NiAl in Pm-3m, in biaxial tension in (111), equal strains in the plane, free along its normal by DFT (r2SCAN) (remark: past the first instability in r2SCAN) → distance between the Ni-Al neighbours that the load stretches most (at 22% biaxial strain) 2.955 Å, distance between the Ni-Al neighbours that the load stretches most (at 24% biaxial strain) 3.000 Å